Formula	Space group	Case	Method	Result
NbW2S4Te2	Cm, monoclinic	free-standing 2D crystal, 1-layer slab	rVV10	formation energy -0.58 eV atom⁻¹
Pt2NiSi4	R-3m	(11-20) surface, 9.4 Å film	PBEsol	vacuum work function 4.97 eV